Computed values

compound; system; theory; remark; result
substitutional B atom in the top layer of Mo(110); -; rev-vdW-DF2; this method missed its lab check on pure metals; "formation energy of substitutional B at the Mo site relative to BH3(g) − 3/2 H2(g) and Mo(s) -0.48 eV; E_seg (vs. equivalent site 4.4 Å deep, negative when this site is preferred) -1.26 eV"
P substituting for one Mo atom at a depth of 1.1 Å in Si-terminated tetragonal MoSi2(112); off-site relaxation of P; rev-vdW-DF2; this method missed its lab check on pure metals; "formation energy of substitutional P at the Mo site relative to PH3(g) − 3/2 H2(g) and Mo(s) 1.98 eV; E_seg (vs. equivalent site 5.0 Å deep, negative when this site is preferred) -2.12 eV"